{"compound": "TiN(111), with a full layer of NH in the places of the next N", "system": "reaction Ru(dmbd)(CO)3 → Ru(dmbd)(CO)2* + CO (Ru(dmbd)(CO)3 = tricarbonyl(2,3-dimethylbutadiene)ruthenium), 0.93 nm² cell", "method": "r2SCAN+rVV10", "remark": "this method missed its lab check on barriers; the saddle may be that of another motion", "activation barrier from the adsorbed state [eV]": 1.66, "ΔETS (vs. separated reactants) [eV]": 0.98}
{"compound": "(2×2)-O/Ru(0001) with 1/4 ML of O at hcp sites", "system": "HfCl4 adsorbed on a full inhibitor layer of aniline (bound by aniline → C6H6N* + ½ H2; 4.0 per nm²), slab cell with a surface area of 1.76 nm²", "method": "optB88-vdW//r2SCAN+rVV10", "remark": "not checked against measurements", "molecular ΔE_ads (negative for binding) [eV]": -0.50}
{"compound": "bare W(110) surface", "system": "bis(acetylacetonato)dioxomolybdenum adsorbed on a full inhibitor layer of butanethiol (bound by BuSH → C4H9S* + ½ H2; 6.1 per nm²), slab cell with a surface area of 1.48 nm²", "method": "transition-state theory on r2SCAN+rVV10", "remark": "not checked against measurements; with estimated vibrations", "Arrhenius activation energy of molecular desorption at 250 °C [eV]": 0.58, "log10(A_des / s⁻¹) for molecular desorption at 250 °C": 18.6, "base-10 logarithm of the rate constant for desorption of the intact molecule in s⁻¹ at 150 °C": 11.6, "base-10 logarithm of the rate constant for desorption of the intact molecule in s⁻¹ at 250 °C": 12.9}
{"compound": "amorphous HfO₂ with 6.7 OH/nm²", "system": "H2O adsorbed on a full inhibitor layer of trimethoxy(phenyl)silane (bound by SiPh(OMe)3 + H* → SiC8H11O2* + CH4O; 2.5 per nm²), slab cell with a surface area of 1.19 nm²", "method": "r2SCAN+rVV10", "remark": "this method missed its lab check on layers' densities and losses; one patch of a glass that a learned potential made", "molecular ΔE_ads (negative for binding) [eV]": -0.80}
{"compound": "bare Cu(111)", "system": "reaction Ru(PhEt)(Et-chd) → Ru(PhEt)* + Et-chd* (Ru(PhEt)(Et-chd) = (1-ethyl-1,4-cyclohexadiene)(ethylbenzene)ruthenium) at a full inhibitor layer of aniline (bound by aniline → C6H6N* + ½ H2; 5.4 per nm²), less one molecule per cell,, 1.48 nm² cell, gas at 10 Pa", "method": "transition-state theory on optB88-vdW//r2SCAN+rVV10", "remark": "not checked against measurements; a surface atom is drawn up, over an unknown barrier; from a constrained structure, not a true saddle; the inhibitors move aside, over an unknown barrier; with estimated vibrations", "activation energy of the reaction from the adsorbed state, from the local Arrhenius slope at 250 °C [eV]": 3.06, "lg(k/s⁻¹) for the reaction starting from the adsorbed state, 250 °C": -13.6, "log10 of the probability of reaction per gas-surface collision at 250 °C": -25.1}
{"compound": "bare Mo(110) surface", "system": "reaction C8H17S* → C8H16 + SH* at a full inhibitor layer of 1-octanethiol (bound by OctSH → C8H17S* + ½ H2; 5.9 per nm²), slab cell with a surface area of 1.54 nm²", "method": "transition-state theory on optB88-vdW//r2SCAN+rVV10", "remark": "r2SCAN+rVV10 missed its lab check on layers' densities and losses; a higher saddle may lie on the way; with estimated vibrations", "log10 of the net rate per site in s⁻¹ at 150 °C, ignoring competing reactions": -11.3, "log10 of the net rate per site in s⁻¹ at 250 °C, ignoring competing reactions": -5.6, "log10 of the net rate per site in s⁻¹ at 350 °C, ignoring competing reactions": -2.0, "log10 of the net rate per site in s⁻¹ at 450 °C, ignoring competing reactions": 0.3}
{"compound": "amorphous SiO₂ with a methylated surface, used as a model of SiOCH, having 2.8 Si-CH₃ and 1.4 OH per square nanometer", "system": "reaction O-H* + AlHMe2 → O-AlHMe* + CH4 (AlHMe2 = hydridodimethylaluminium) at a full inhibitor layer of (dimethylamino)trimethylsilane (bound by SiMe3(NMe2) + H* → SiC3H9* + C2H7N; 0.7 per nm²), surface cell area 1.45 nm², p = 10 Pa", "method": "transition-state theory on optB88-vdW//r2SCAN+rVV10", "remark": "not checked against measurements; one patch of a glass that a learned potential made; the slab may have a lower form; with estimated vibrations", "log10 of the net rate per site in s⁻¹ at 150 °C, ignoring competing reactions": -8.2, "log10 of the net rate per site in s⁻¹ at 250 °C, ignoring competing reactions": -6.9, "log10 of the net rate per site in s⁻¹ at 350 °C, ignoring competing reactions": -6.1}
{"compound": "(2×1)-reconstructed Si(100) with each dimer capped by one OH and one H (OH groups all on the same side of the row)", "system": "reaction O-H* + MoOCl4 → O-MoOCl3* + HCl, slab cell with a surface area of 1.18 nm²", "method": "r2SCAN+rVV10", "remark": "other bonds change too", "H–Cl separation at the saddle point for the bond that forms [Å]": 1.52, "Mo–O separation at the saddle point for the bond that forms [Å]": 2.00, "O–H separation at the saddle point for the bond that breaks [Å]": 1.23, "Mo–Cl separation at the saddle point for the bond that breaks [Å]": 3.12, "lower bound on the magnitude of the imaginary vibrational frequency at the transition state [cm⁻¹]": 402, "zero-point energy of the transition state less that of the separated reactants [eV]": -0.09}
{"compound": "hydroxylated monoclinic ZrO₂ (1̄11) surface with a bridging OH density of 4.5 nm⁻²", "system": "tricarbonyl(trimethylenemethane)ruthenium adsorbed on a full inhibitor layer of ethanol (bound by EtOH + OH* → C2H5O* + H2O; 4.5 per nm²), slab cell with a surface area of 1.33 nm²", "method": "transition-state theory on ωB97M-V//r2SCAN+rVV10", "remark": "not checked against measurements; with estimated vibrations", "Arrhenius activation energy of molecular desorption at 250 °C [eV]": 0.56, "base-10 logarithm of the rate constant for desorption of the intact molecule in s⁻¹ at 150 °C": 11.0, "base-10 logarithm of the rate constant for desorption of the intact molecule in s⁻¹ at 250 °C": 12.3}
{"compound": "amorphous Al₂O₃ with 7.2 OH/nm² after Ru(chd)(CO)₃ → Ru(chd)(CO)₂* + CO", "system": "reaction Ru(chd)(CO)2* + H2 → RuH(CO)2(chd·H)* (and then RuC8H10O2 leaves to the gas), slab cell with a surface area of 1.11 nm²", "method": "HSE06-D3(BJ)//r2SCAN+rVV10", "remark": "not checked against measurements; one patch of a glass that a learned potential made; the path runs on past a lower product; the slab has a lower form", "E(adsorbed products) − E(separated reactants) [eV]": 0.35, "reaction energy from the separated reactants to the separated products [eV]": 1.47, "energy required to desorb the gaseous product [eV]": 1.12}
{"compound": "clean Ru(0001) against amorphous Al₂O₃ bearing 7.2 F/nm²", "system": "initial uptake of (1-ethyl-1,4-cyclohexadiene)(ethylbenzene)ruthenium with no inhibitor, at 10 Pa precursor", "method": "transition-state theory on r2SCAN+rVV10 (no better than guessing on published processes)", "remark": "this method missed its lab check on sticking probabilities; first steps on ideal surfaces, not a film's selectivity; one patch of a glass that a learned potential made; the slab has a lower form; this approach missed its lab check on selectivity; uptake on Ru(0001) may be too high; uptake on fluorinated Al2O3 is rough", "log10 of the adsorption rate ratio Ru(0001)/fluorinated Al₂O₃ at 250 °C": 13.0, "log10 of the adsorption rate ratio Ru(0001)/fluorinated Al₂O₃ at 350 °C": 11.4}
{"compound": "a-Si₃N₄ with 4.3 NH₂/nm² and 4.3 NH/nm²", "system": "tetrakis(dimethylamido)hafnium adsorbed on a full inhibitor layer of (3-aminopropyl)triethoxysilane (bound by APTES → SiC9H22NO3* + H*; 1.7 per nm²), slab cell with a surface area of 1.16 nm²", "method": "rev-vdW-DF2//r2SCAN+rVV10", "remark": "not checked against measurements; one patch of a glass that a learned potential made; the reference layer relaxed to a lower form; the slab has a lower form", "molecular ΔE_ads (negative for binding) [eV]": -0.79}
{"compound": "bare WC(0001), ending in W", "system": "reaction Ru(tmm)(CO)3 → Ru(tmm)(CO)2* + CO* (Ru(tmm)(CO)3 = tricarbonyl(trimethylenemethane)ruthenium), 0.88 nm² cell, gas at 10 Pa", "method": "transition-state theory on optB88-vdW//r2SCAN+rVV10", "remark": "r2SCAN+rVV10 missed its lab check on sticking probabilities; a lower path may exist; the adsorbed molecule has a nearly broken bond; the product can fall back, so it assumes a further step that takes 1 s", "log10 of the net rate per site in s⁻¹ at 150 °C, ignoring competing reactions": -2.4, "log10 of the net rate per site in s⁻¹ at 250 °C, ignoring competing reactions": -1.8, "log10 of the net rate per site in s⁻¹ at 350 °C, ignoring competing reactions": -1.4, "log10 of the net rate per site in s⁻¹ at 450 °C, ignoring competing reactions": -1.1}
{"compound": "Si₀.₅Ge₀.₅(100)-2×1 surface with one chlorine atom bonded to each end of every dimer", "system": "reaction PH2(tBu) → PH(tBu)* + H* (PH2(tBu) = (tert-butyl)phosphine), slab cell with a surface area of 1.22 nm²", "method": "rev-vdW-DF2//r2SCAN+rVV10", "remark": "r2SCAN+rVV10 missed its lab check on barriers; one random arrangement of the alloy", "ΔETS (vs. separated reactants) [eV]": 0.74}
{"compound": "uncovered cubic TaN(100) in a distorted form", "system": "(dimethylamino)trimethylsilane adsorbed, surface cell area 1.54 nm², p = 10 Pa", "method": "transition-state theory on optB88-vdW//r2SCAN+rVV10", "remark": "not checked against measurements; a structure isn't fully relaxed; its electronic state is in doubt; the ideal slab's distortion is peculiar to this cell", "lg θeq for molecular adsorption at 250 °C, with no reactions considered": -4.7}
{"compound": "bare Co(0001) surface", "system": "H2O adsorbed on a full inhibitor layer of butylphosphonic acid (bound by BuPO3H2 → PC4H10O3* + ½ H2; 5.4 per nm²), surface cell area 1.47 nm², p = 10 Pa", "method": "transition-state theory on rev-vdW-DF2//r2SCAN+rVV10", "remark": "r2SCAN+rVV10 missed its lab check on layers' densities and losses", "lg θeq for molecular adsorption at 250 °C, with no reactions considered": -13.3}
{"compound": "OH-terminated wz-CoO(0001), 5.7 bridge-bonded OH per nm², a model for cobalt's native oxide", "system": "reaction Mo(NtBu)2(NMe2)2 → Mo(NtBu)2(NMe2)* + NMe2* (Mo(NtBu)2(NMe2)2 = bis(tert-butylimido)bis(dimethylamido)molybdenum), slab cell with a surface area of 1.40 nm²", "method": "rev-vdW-DF2//r2SCAN+rVV10", "remark": "r2SCAN+rVV10 missed its lab check on barriers; a lower path may exist; this method nearly closes the oxide's gap", "activation barrier from the adsorbed state [eV]": 0.81, "ΔETS (vs. separated reactants) [eV]": -0.62}
{"compound": "amorphous MoO₃ slab with a surface OH density of 4.1 per nm², modeling the native oxide on molybdenum", "system": "reaction Ru(EtCp)2 → C14H17Ru* + H* (by C-H scission; Ru(EtCp)2 = bis(ethylcyclopentadienyl)ruthenium) at a full inhibitor layer of acetic acid (bound by AcOH + OH* → C2H3O2* + H2O; 4.1 per nm²), less one molecule per cell,, slab cell with a surface area of 1.46 nm²", "method": "optB88-vdW//r2SCAN+rVV10", "remark": "not checked against measurements; a structure isn't fully relaxed; one patch of a glass that a learned potential made; the reference layer relaxed to a lower form", "E(adsorbed products) − E(separated reactants) [eV]": -0.39}
{"compound": "amorphous WO3 with 4.1 OH per nm² (a model of tungsten's native oxide)", "system": "H2O adsorbed on a full inhibitor layer of butylphosphonic acid (bound by BuPO3H2 + OH* → PC4H10O3* + H2O; 1.4 per nm²), 1.46 nm² cell", "method": "rev-vdW-DF2//r2SCAN+rVV10", "remark": "r2SCAN+rVV10 missed its lab check on layers' densities and losses; one patch of a glass that a learned potential made", "molecular ΔE_ads (negative for binding) [eV]": -0.59}